First-principles data

rev-vdW-DF2 gives adsorbed C2H6 on Al-terminated Ni2Al3(10-11) (remark: this method missed its lab check on binding energies) a ΔG_ads (harmonic approximation, 200 °C, 10 Pa) of 0.70 eV, a ΔG_ads (harmonic approximation, 300 °C, 10 Pa) of 0.88 eV and a ΔG_ads (harmonic approximation, 400 °C, 10 Pa) of 1.05 eV.
r2SCAN+rVV10//rev-vdW-DF2 gives CH2CNH on η2-CuAl(001), Al/Cu termination, axes chosen so that b < c < a (remark: the same calculation in rev-vdW-DF2 missed its lab check on binding energies) a ΔG_ads (harmonic approximation, 200 °C, 10 Pa) of -1.46 eV, a ΔG_ads (harmonic approximation, 300 °C, 10 Pa) of -1.17 eV and a ΔG_ads (harmonic approximation, 400 °C, 10 Pa) of -0.89 eV.
r2SCAN+rVV10//rev-vdW-DF2 gives Ir(100) with adsorbed CH2CCHCCH (remark: the same calculation in rev-vdW-DF2 missed its lab check on binding energies) a ΔG_ads (harmonic approximation, 200 °C, 10 Pa) of -4.81 eV, a ΔG_ads (harmonic approximation, 300 °C, 10 Pa) of -4.48 eV and a ΔG_ads (harmonic approximation, 400 °C, 10 Pa) of -4.15 eV.
RPBE//rev-vdW-DF2 predicts that Al(CH3CH(CH2)CH3)Cl2* on Al/Ru-terminated RuAl(110) (remark: the same calculation in rev-vdW-DF2 missed its lab check on binding energies) has a ΔG_ads (harmonic approximation, 200 °C, 10 Pa) of 0.44 eV, a ΔG_ads (harmonic approximation, 300 °C, 10 Pa) of 0.73 eV and a ΔG_ads (harmonic approximation, 400 °C, 10 Pa) of 1.03 eV.
rev-vdW-DF2 gives Al(Me-amd)Cl2 adsorbed on Al/Cu-terminated θ-CuAl2(101) (Me-amd: N,N'-dimethylacetamidinate) (remark: this method missed its lab check on binding energies; some starts fell apart, so it may be short-lived) a ΔG_ads (harmonic approximation, 200 °C, 10 Pa) of -0.02 eV, a ΔG_ads (harmonic approximation, 300 °C, 10 Pa) of 0.29 eV and a ΔG_ads (harmonic approximation, 400 °C, 10 Pa) of 0.59 eV.
r2SCAN+rVV10//rev-vdW-DF2 predicts that cyclo[CH(CH2CH3)CH2CH2CH2CH2]* on Rh(100) (remark: the same calculation in rev-vdW-DF2 missed its lab check on binding energies) has a ΔG_ads (harmonic approximation, 200 °C, 10 Pa) of 0.07 eV, a ΔG_ads (harmonic approximation, 300 °C, 10 Pa) of 0.33 eV and a ΔG_ads (harmonic approximation, 400 °C, 10 Pa) of 0.59 eV.
rev-vdW-DF2 gives the CH3NCH2 adsorbate on the Co/Si-terminated CoSi2(110) facet (remark: this method missed its lab check on binding energies) a ΔG_ads (harmonic approximation, 200 °C, 10 Pa) of -0.55 eV, a ΔG_ads (harmonic approximation, 300 °C, 10 Pa) of -0.28 eV and a ΔG_ads (harmonic approximation, 400 °C, 10 Pa) of -0.02 eV.
RPBE//rev-vdW-DF2 gives iPr-dad adsorbed on Al-terminated NiAl(100) (iPr-dad: 1,4-diisopropyl-1,4-diazabutadiene) (remark: the same calculation in rev-vdW-DF2 missed its lab check on binding energies) a ΔG_ads (harmonic approximation, 200 °C, 10 Pa) of -0.55 eV, a ΔG_ads (harmonic approximation, 300 °C, 10 Pa) of -0.23 eV and a ΔG_ads (harmonic approximation, 400 °C, 10 Pa) of 0.09 eV.